DFT results

HfTiO4 (Pc) (+1.5% uniaxial strain along [001], other dimensions held) was studied in r2SCAN, where its m_h* (harmonic average over directions) equals 1.210 m0, its E_strain equals 2.718 meV/atom and its σ (uniaxial, tension positive) equals 5.881 GPa. Within PBEsol, ordered LiCl0.8Br0.2 (I4/mmm) (at 4 GPa) is found to have a m_h* (harmonic average over directions) of 0.856 m0. KInS2 (R-3m) was studied in rSCAN, where its m_h* (harmonic average over directions) equals 0.713 m0. Within PBEsol, Pb2AlNbO6 (Pmm2) is found to have a m_h* (harmonic average over directions) of 0.464 m0. silicon dioxide (Ima2) was studied in r2SCAN (remark: doubtful), where its m_h* (harmonic average over directions) equals 3.663 m0. SnGeSi2O8 (Cmm2) (+0.8% biaxial strain in the (100) plane) was studied in PBEsol, where its m_h* (harmonic average over directions) equals 1.369 m0, its E_strain equals 2.214 meV/atom and its mean in-plane stress σ_∥ (positive = tensile) equals 4.943 GPa. Within optB88-vdW, ordered ZnIn0.5Al1.5O4 (Cm) (remark: doubtful) is found to have a m_h* (harmonic average over directions) of 2.460 m0. Within LAK, ordered In0.5Sc0.25Al0.25N (I-4) (in the unit cell of In2GaAlN4) (remark: doubtful) is found to have a m_h* (harmonic average over directions) of 1.893 m0. YCrO3 (R3c) was studied in revPBE, where its m_h* (harmonic average over directions) equals 6.038 m0 and its maximum site-projected spin moment equals 2.566 Bohr magnetons. As measured, YCrO3 (orthorhombic perovskite, Pnma) has an ordered moment of 3 μB (for Cr, neutron diffraction). Mg5ZnO6 (C2/m) (-1.5% (010) biaxial strain) was studied in revPBE+D3(BJ) (remark: doubtful), where its m_h* (harmonic average over directions) equals 2.154 m0. Within LDA, zinc-blende GeC (F-43m) (-0.75% biaxial strain in the (110) plane) is found to have a m_h* (harmonic average over directions) of 0.361 m0, an E_strain of 2.416 meV/atom and a mean in-plane stress σ_∥ (positive = tensile) of -3.749 GPa. ordered Na0.5K1.5S (Fd-3m) was studied in PBE, where its m_h* (harmonic average over directions) equals 2.777 m0. Within LAK, ordered BaZr0.5Ti0.5O3 (Pmm2) (under uniaxial strain of +1.5% in the [001] direction, other dimensions fixed) (remark: doubtful) is found to have a m_h* (harmonic average over directions) of 1.400 m0. ordered Cd0.5Zn0.5S (P3m1) (under uniaxial strain of +1.5% in the [1-100] direction, other dimensions fixed) was studied in PBE, where its m_h* (harmonic average over directions) equals 0.406 m0, its E_strain equals 1.068 meV/atom and its σ (uniaxial, tension positive) equals 1.276 GPa. InAl2PAs2 (I-4m2) (at 1 GPa) was studied in GLLB-SC, where its m_h* (harmonic average over directions) equals 0.264 m0. Within r2SCAN, ordered Ge0.4Si0.6 (R-3m) is found to have a m_h* (harmonic average over directions) of 0.173 m0. Within optB86b-vdW, a two-dimensional structure of SnPS3 is found to have a m_h* (harmonic average over directions) of 3.164 m0. BaSrTi2O6 (I4mm) (+3% shear strain between [001] and [100]) was studied in PBEsol (remark: doubtful), where its m_h* (harmonic average over directions) equals 1.269 m0. Ba2TiPbO6 (Amm2) was studied in TPSS, where its m_h* (harmonic average over directions) equals 1.216 m0. Within r2SCAN, Cd2PbSSe2 (I-4m2) (on the lattice of Cd2HgSSe2) (remark: doubtful) is found to have a m_h* (harmonic average over directions) of 0.867 m0. Within revPBE, cubic perovskite BZO (+2.4% [111] uniaxial strain) is found to have a m_h* (harmonic average over directions) of 1.299 m0, an E_strain of 5.629 meV/atom and a σ (uniaxial, tension positive) of 4.985 GPa. hafnium orthosilicate (F-43m) was studied in RPBE (remark: doubtful), where its m_h* (harmonic average over directions) equals 1.966 m0. Within AM05, ordered SrZr0.5Hf0.5O3 (Amm2) (remark: doubtful) is found to have a m_h* (harmonic average over directions) of 1.299 m0. K2Hg3Ge2S8 (C2) was studied in rev-vdW-DF2, where its m_h* (harmonic average over directions) equals 0.829 m0. Within PBE+D2, a two-dimensional structure of indium(II) sulfide (+1.6% in-plane uniaxial strain perpendicular to the shortest lattice vector, other dimensions fixed) (remark: doubtful) is found to have a m_h* (harmonic average over directions) of 3.443 m0. Within PBE, B2S2Te (I41md) (at 3 GPa) (remark: doubtful) is found to have a m_h* (harmonic average over directions) of 0.443 m0. ordered Hf0.75Zr0.25O2 (P-42m) (-2.25% equibiaxial strain in (001), other strain components zero) was studied in r2SCAN, where its m_h* (harmonic average over directions) equals 1.190 m0 and its mean in-plane stress σ_∥ (positive = tensile) equals -15.65 GPa. Within GFN1-xTB (tight binding), ZrSi4GeN8 (I-4) (+1.6% (001) biaxial strain) (remark: doubtful) is found to have a m_h* (harmonic average over directions) of 6.383 m0. Within r²SCAN+D3(BJ)-ATM, ordered Sr0.5Ca0.5TiO3 (I-42m) (-3.6% equibiaxial strain in (001), other strain components zero) is found to have a m_h* (harmonic average over directions) of 0.931 m0, an E_strain of 42.47 meV/atom and a mean in-plane stress σ_∥ (positive = tensile) of -17.89 GPa. ordered K0.5Na0.5Ta0.5Nb0.5O3 (Pmmm) (-1.6% (100) biaxial strain) was studied in PBEsol (remark: doubtful), where its m_h* (harmonic average over directions) equals 1.507 m0. Within r2SCAN, Sc2GeHfO7 (Cm) (+2% equibiaxial strain in (001), other strain components zero) (remark: doubtful) is found to have a m_h* (harmonic average over directions) of 3.171 m0. Pd3P2S8 (P-3m1) (-3% uniaxial strain along [1-100]) was studied in PBE+D3(BJ), where its m_h* (harmonic average over directions) equals 1.144 m0, its E_strain equals 1.375 meV/atom and its σ (uniaxial, tension positive) equals -0.613 GPa.